First-principles data

According to PET-MAD-S 1.6 (machine-learned potential), TaNbMoP₃ [P3m1, No. 156] (under biaxial strain of +2% in the (0001) plane, other dimensions fixed) has an energy difference ΔE with respect to the unstrained lattice of 13.83 meV atom⁻¹ and a mean in-plane stress (negative in compression) of 7.024 GPa.

At the PBE+D3(BJ) level, rock-salt BaTe [Fm3̄m, No. 225] (-3% [111] uniaxial strain) shows an energy difference ΔE with respect to the unstrained lattice of 3.349 meV atom⁻¹ and a uniaxial stress (+ tensile, − compressive) of -0.787 GPa.

At the SevenNet-0 (machine-learned potential) level, HfTi₃NbN₅ [R3m, No. 160] ((0001) biaxial strain, ε = +1%) shows an energy difference ΔE with respect to the unstrained lattice of 1.726 meV atom⁻¹ and a mean in-plane stress (negative in compression) of 2.719 GPa.

At the r2SCAN level, Cd5S3Se2 [R3m] (+1% biaxial strain in the (0001) plane) shows an energy difference ΔE with respect to the unstrained lattice of 1.550 meV atom⁻¹ and a mean in-plane stress (negative in compression) of 0.921 GPa.